Task: estimate the GGA-PBEsol result for the Y atom at the [12̄10]-axis symmetric tilt grain boundary on the (101̄2) plane of hcp Ru (areal solute density 1/0.69 nm⁻²) (remark: only its sign in r2SCAN was checked against measurements).
Answer: Rice-Wang change in the work of separation per solute atom (negative if embrittling) (solute left where the cleavage finds it) -1.01 eV